Simulation summary

Neutral V(Si) in Fe₁₃Si₃ (Pm-3m) (32-atom cell) was studied in PBEsol+DMFT, where its largest persistent d-electron local moment in the paramagnet equals 2.127 μ_B and its largest instantaneous d-shell moment m_inst equals 2.469 μ_B.
Neutral V(Sr) in Sr₂NiH₅ (I4mm) (32-atom cell) was studied in PBEsol+DMFT, where its largest persistent d-electron local moment in the paramagnet equals 0.124 μ_B and its largest instantaneous d-shell moment m_inst equals 0.946 μ_B.
Within PBEsol+DMFT, Si(Sb) (site 1 of 2) in MnCoSb (Fm-3m) (1 in 8) is found to have a largest persistent d-electron local moment in the paramagnet of 3.611 μ_B and a largest instantaneous d-shell moment m_inst of 3.742 μ_B.
Ta2NbAsP2 (Amm2) was studied in PBEsol+DMFT, where its largest persistent d-electron local moment in the paramagnet equals 0.058 μ_B, its largest instantaneous d-shell moment m_inst equals 1.715 μ_B and its m*/m_band equals 1.030.
Within PBEsol+DMFT, neutral V(Mn) in CrMnRuSb (F-43m) (32-atom cell) is found to have a largest persistent d-electron local moment in the paramagnet of 3.743 μ_B and a largest instantaneous d-shell moment m_inst of 3.867 μ_B.
Within PBEsol+DMFT, a (100) slab of Co₃PtNi₂ (about 11 Å thick (on the ordered crystal's own axes)) is found to have a largest persistent d-electron local moment in the paramagnet of 1.483 μ_B, a largest instantaneous d-shell moment m_inst of 1.854 μ_B and a m*/m_band of 2.880.
Within PBEsol+DMFT, Cl substituting for Se (site 4 of 5) in Mo4ReS5Se5 (P1) (1 in 10) is found to have a largest persistent d-electron local moment in the paramagnet of 0.421 μ_B and a largest instantaneous d-shell moment m_inst of 1.786 μ_B.
The (10-10) surface plane of V₄In₂CN (P-3m1) (5.2 Å film) was studied in PBEsol+DMFT, where its largest persistent d-electron local moment in the paramagnet equals 1.233 μ_B, its largest instantaneous d-shell moment m_inst equals 2.228 μ_B and its m*/m_band equals 1.820.
Neutral Co(Se) in shandite-type Co₃Sn₂Se₂ (28-atom cell) was studied in PBEsol+DMFT, where its largest persistent d-electron local moment in the paramagnet equals 1.552 μ_B and its largest instantaneous d-shell moment m_inst equals 1.841 μ_B.
K₂ScRuO₆ (Fm-3m) was studied in PBEsol+DMFT, where its largest persistent d-electron local moment in the paramagnet equals 0.358 μ_B and its largest instantaneous d-shell moment m_inst equals 1.734 μ_B.
Within PBEsol+DMFT, Co4Cu (R-3m) is found to have a largest persistent d-electron local moment in the paramagnet of 0.710 μ_B, a largest instantaneous d-shell moment m_inst of 1.587 μ_B and a m*/m_band of 2.086.
CaCoO₂ (Cmmm) was studied in PBEsol+DMFT, where its largest persistent d-electron local moment in the paramagnet equals 2.890 μ_B and its largest instantaneous d-shell moment m_inst equals 2.914 μ_B.